Computed values

formula, symmetry, case, theory, remark, formation energy per atom [eV per atom]
TiCrN2, "P4/nmm, #129", "(2,2) superlattice", DFT-PBEsol, not the ground state, -1.2
PbSiGe2, "R3m, #160", -, DFT-PBEsol, -, 0.2